{"formula": "In₇P₅As₂", "sg": "C2", "case": "C2 atomic arrangement with 43% mixed pairs", "xc": "HSEsol", "remark": "doubtful: it includes the strain energy of another functional's geometry", "energy per atom referenced to the C2-ordered phase with 48% unlike pairs [meV/atom]": -0.295}
{"formula": "Ga₂Al₅As₇", "sg": "C2", "case": "C2 atomic arrangement with 43% mixed pairs", "xc": "BLYP", "remark": "doubtful: it includes the strain energy of another functional's geometry", "energy per atom referenced to the C2-ordered phase with 48% unlike pairs [meV/atom]": -0.214}